Simulation summary

SrCa3Ge2 [Pmc21], La on Ca's site, site 2b at 0.5 0.43 0.04 by r²SCAN with HSE06 band edges -> unpaired-spin count for q = +1 0.00, unpaired-spin count for q = 0 1
AgAuF4 [I4/mcm], Ag vacancy by r²SCAN with HSE06 band edges (remark: further charges may be stable) -> unpaired-spin count for q = 0 1, unpaired-spin count for q = -1 0.00